Calculated properties

DFT (r2SCAN) gives a neutral Lu vacancy in half-Heusler LuNiSb [F-43m] (24-atom cell) a mean radial shift ⟨Δr⟩ of the defect's first neighbours (negative if inward) of -0.018 Å and a largest displacement of a host atom of 0.056 Å.
DFT (r2SCAN) predicts that a neutral N antisite on the C site in trigonal Hf2CN [P-3m1, No. 164] (36-atom host supercell) has a mean radial shift ⟨Δr⟩ of the defect's first neighbours (negative if inward) of 0.007 Å and a largest displacement of a host atom of 0.036 Å.
DFT-PBEsol gives a neutral missing Cs atom in tetragonal KCsH2F4 [I422, No. 97] (32-atom supercell at +1.6% (001) epitaxial strain) a mean radial shift ⟨Δr⟩ of the defect's first neighbours (negative if inward) of 0.019 Å and a largest displacement of a host atom of 1.271 Å.
DFT-PBE gives a neutral C vacancy (6-fold site) in Al4C3 [C2/m] (under +1.2% of biaxial strain in the (11-20) plane, 28-atom cell) a mean radial shift ⟨Δr⟩ of the defect's first neighbours (negative if inward) of 0.011 Å and a largest displacement of a host atom of 0.050 Å.
DFT-PBE gives a neutral missing O atom (next to 2 Al, 1 Ga and 1 In) in monoclinic Al2GaInO6 [Cm, No. 8] (30-atom host supercell) a mean radial shift ⟨Δr⟩ of the defect's first neighbours (negative if inward) of -0.027 Å and a largest displacement of a host atom of 0.309 Å.
DFT-PBEsol gives a neutral missing Zr atom in A15 AuZr3 [Pm-3n, No. 223] (32-atom host supercell) a mean radial shift ⟨Δr⟩ of the defect's first neighbours (negative if inward) of -0.042 Å and a largest displacement of a host atom of 0.376 Å.
DFT-PBEsol gives a neutral Sc-on-Al antisite (site 1 of 2) in ScInAl2N4 [P2/m] (32-atom cell) a mean radial shift ⟨Δr⟩ of the defect's first neighbours (negative if inward) of 0.079 Å and a largest displacement of a host atom of 0.085 Å.
DFT-PBEsol predicts that a neutral Mo antisite on the W site in orthorhombic MoWSi4 [Cmme, No. 67] (36-atom host supercell) has a mean radial shift ⟨Δr⟩ of the defect's first neighbours (negative if inward) of -0.003 Å and a largest displacement of a host atom of 0.004 Å.
DFT-PBE predicts that a neutral missing Cd atom in cubic CuCdSb [F-43m, No. 216] (24-atom host supercell) has a mean radial shift ⟨Δr⟩ of the defect's first neighbours (negative if inward) of -0.051 Å and a largest displacement of a host atom of 0.059 Å.
PBE+D3(BJ) predicts that a neutral Sc antisite on the Se site in hexagonal Sc3NSe3 [P-62m, No. 189] (28-atom host supercell) has a mean radial shift ⟨Δr⟩ of the defect's first neighbours (negative if inward) of 0.144 Å and a largest displacement of a host atom of 2.019 Å.
rVV10 predicts that a neutral missing Sn atom in trigonal SnGeO4 [P-3m1, No. 164] (24-atom host supercell) has a mean radial shift ⟨Δr⟩ of the defect's first neighbours (negative if inward) of -0.008 Å and a largest displacement of a host atom of 0.469 Å.
DFT (r2SCAN) predicts that a neutral missing As atom in hexagonal HgKAs [P6_3/mmc, No. 194] (24-atom host supercell) has a mean radial shift ⟨Δr⟩ of the defect's first neighbours (negative if inward) of -0.068 Å and a largest displacement of a host atom of 0.068 Å.